compound	symmetry	case	functional	remark	initial-state chemical shift of the nitrogen 1s binding energy for one atom 5.1 Å from the centre of the defect, referenced to the perfect lattice [eV]
beta-Si3N4	P63/m, #176	phosphorus dopant on a silicon site, defect charge of -1	r²SCAN	such values missed their lab check	-0.87